Formula; Space group; Functional; Result
triclinic AgCa2TeO6; No. 1; r2SCAN; "electrons per atom (filled shells, O 2p) 5.1; band centre from the valence band top (filled shells, O 2p) -2.55 eV"
monoclinic Ti2CrNa3Te6; No. 12; r2SCAN+rVV10; magnetisation 0.18 T
monoclinic PuYI6; No. 5; r2SCAN+rVV10; net magnetic moment 0.62 μB per atom
monoclinic Rh3Ba4C5; No. 12; r2SCAN; "mean Bader basin volume (Ba) 27.1 Å³; mean Bader basin volume (Rh) 24.0 Å³; mean Bader basin volume (C) 15.1 Å³"